Computed values

[AMSET without the carriers' screening of phonons (r²SCAN's bands fitted to HSE06's, with spin-orbit coupling)] monoclinic Ge2 P4 Sr3 (P2₁/c, no. 14): relative contribution of polar optical phonons to hole scattering in the pure crystal at 600 K = 98 %, best-to-worst-axis S²σ ratio at 600 K from AMSET, at the hole concentration that maximises the best-axis S²σ = 3.2, peak thermoelectric power factor (PF) for holes along the most favorable axis calculated with AMSET at 600 K = 6.0 μW/(cm K²), hole conductivity σp from AMSET (10¹⁹ holes/cm³, 600 K) = 16 S/cm, AMSET-calculated mobility at 600 K for a hole concentration of 10¹⁹ cm⁻³ = 10 cm²/(V s)
[AMSET without the carriers' screening of phonons (r²SCAN's bands fitted to HSE06's, with spin-orbit coupling)] BeP2 (C2/c): relative contribution of polar optical phonons to hole scattering in the pure crystal at 600 K = 43 %, best-to-worst-axis S²σ ratio at 600 K from AMSET, at the hole concentration that maximises the best-axis S²σ = 1.2, peak thermoelectric power factor (PF) for holes along the most favorable axis calculated with AMSET at 600 K = 58.1 μW/(cm K²), hole conductivity σp from AMSET (10¹⁹ holes/cm³, 600 K) = 148 S/cm, AMSET-calculated mobility at 600 K for a hole concentration of 10¹⁹ cm⁻³ = 92 cm²/(V s)
[AMSET without the carriers' screening of phonons (r²SCAN's bands fitted to HSE06's, without spin-orbit coupling)] tetragonal Cu2 Ga1 In1 Te4 (I4̄, no. 82), temperature: 600, bands: hse06, carriers: holes, doping: 19: relative contribution of polar optical phonons to hole scattering in the pure crystal at 600 K = 85 %, Fröhlich scattering rate for holes in the pristine material at 600 K = 43.6 per ps, hole conductivity σp from AMSET (10¹⁹ holes/cm³, 600 K) = 89 S/cm, AMSET-predicted Seebeck coefficient α at nh = 10¹⁹ cm⁻³ and T = 600 K = 439 μV/K
[AMSET without the carriers' screening of phonons (r²SCAN's bands fitted to HSE06's, with spin-orbit coupling)] tetragonal Cu1 Ga1 Te4 Zn2 (I4̄2m, no. 121): relative contribution of polar optical phonons to hole scattering in the pure crystal at 600 K = 92 %, best-to-worst-axis S²σ ratio at 600 K from AMSET, at the hole concentration that maximises the best-axis S²σ = 1.1, peak thermoelectric power factor (PF) for holes along the most favorable axis calculated with AMSET at 600 K = 20.0 μW/(cm K²), hole conductivity σp from AMSET (10¹⁹ holes/cm³, 600 K) = 73 S/cm, AMSET-calculated mobility at 600 K for a hole concentration of 10¹⁹ cm⁻³ = 46 cm²/(V s)
[AMSET without the carriers' screening of phonons (r²SCAN's bands fitted to HSE06's, with spin-orbit coupling)] orthorhombic Li2 S2 Se1 Sn1 (Cmc2₁, no. 36): relative contribution of polar optical phonons to hole scattering in the pure crystal at 600 K = 94 %, best-to-worst-axis S²σ ratio at 600 K from AMSET, at the hole concentration that maximises the best-axis S²σ = 1.6, peak thermoelectric power factor (PF) for holes along the most favorable axis calculated with AMSET at 600 K = 6.0 μW/(cm K²), hole conductivity σp from AMSET (10¹⁹ holes/cm³, 600 K) = 5 S/cm, AMSET-calculated mobility at 600 K for a hole concentration of 10¹⁹ cm⁻³ = 3 cm²/(V s)
[AMSET without the carriers' screening of phonons (r²SCAN's bands fitted to HSE06's, with spin-orbit coupling)] CaBi2Ta2O9 (Cmc21): relative contribution of polar optical phonons to hole scattering in the pure crystal at 600 K = 91 %, best-to-worst-axis S²σ ratio at 600 K from AMSET, at the hole concentration that maximises the best-axis S²σ = 8.6, peak thermoelectric power factor (PF) for holes along the most favorable axis calculated with AMSET at 600 K = 3.1 μW/(cm K²), hole conductivity σp from AMSET (10¹⁹ holes/cm³, 600 K) = 1 S/cm, AMSET-calculated mobility at 600 K for a hole concentration of 10¹⁹ cm⁻³ = 0.0 cm²/(V s)
[AMSET without the carriers' screening of phonons (r²SCAN's bands fitted to HSE06's, with spin-orbit coupling)] defect chalcopyrite CdAl₂Se₄ (I4̄, no. 82): relative contribution of polar optical phonons to hole scattering in the pure crystal at 600 K = 92 %, best-to-worst-axis S²σ ratio at 600 K from AMSET, at the hole concentration that maximises the best-axis S²σ = 1.6, peak thermoelectric power factor (PF) for holes along the most favorable axis calculated with AMSET at 600 K = 9.7 μW/(cm K²), hole conductivity σp from AMSET (10¹⁹ holes/cm³, 600 K) = 4 S/cm, AMSET-calculated mobility at 600 K for a hole concentration of 10¹⁹ cm⁻³ = 3 cm²/(V s)
[AMSET without the carriers' screening of phonons (r²SCAN's bands fitted to HSE06's, with spin-orbit coupling)] orthorhombic ordered Hg₀.₂₅Zn₀.₇₅S (Pmn2₁, no. 31): relative contribution of polar optical phonons to hole scattering in the pure crystal at 600 K = 96 %, best-to-worst-axis S²σ ratio at 600 K from AMSET, at the hole concentration that maximises the best-axis S²σ = 1.3, peak thermoelectric power factor (PF) for holes along the most favorable axis calculated with AMSET at 600 K = 10.7 μW/(cm K²), hole conductivity σp from AMSET (10¹⁹ holes/cm³, 600 K) = 8 S/cm, AMSET-calculated mobility at 600 K for a hole concentration of 10¹⁹ cm⁻³ = 5 cm²/(V s)